Simulation summary

| Compound | Symmetry | Case | Theory | Result |
|---|---|---|---|---|
| In3AlGa2P6 | P31m | -2% biaxial strain in the (0001) plane | PBEsol | lowest q = 0 optical phonon frequency ν_opt (minus sign if imaginary) 60.75 1/cm |
| zinc-blende InP | - | ε_biax = +1% in the (001) plane | PET-OMat-S (machine-learned potential) | lowest q = 0 optical phonon frequency ν_opt (minus sign if imaginary) 278.8 1/cm |
| SrC2-II | C2/c | - | PBEsol | lowest q = 0 optical phonon frequency ν_opt (minus sign if imaginary) 53.77 1/cm |
| Cu2CdSiO4 | P-3m1 | - | SevenNet-0 (machine-learned potential) | lowest q = 0 optical phonon frequency ν_opt (minus sign if imaginary) -39.89 1/cm |
| Ag5CuIn2 | Pmm2 | - | MACE-MPA-0 (machine-learned potential) | lowest q = 0 optical phonon frequency ν_opt (minus sign if imaginary) 55.24 1/cm |
| Li3Ag | Fm-3m | ε_biax = +0.8% in the (001) plane | MACE-MPA-0 (machine-learned potential) | lowest q = 0 optical phonon frequency ν_opt (minus sign if imaginary) 148.9 1/cm |
| Y2LuScO6 | P-6m2 | - | PBEsol | lowest q = 0 optical phonon frequency ν_opt (minus sign if imaginary) 73.28 1/cm; ε∞ (isotropic average) 4.232; zero-frequency electronic refractive index (directional average) 2.057; birefringence Δn (ne − no) -0.012 |
| A-Gd2O3 | - | - | PBE | lowest q = 0 optical phonon frequency ν_opt (minus sign if imaginary) 97.57 1/cm |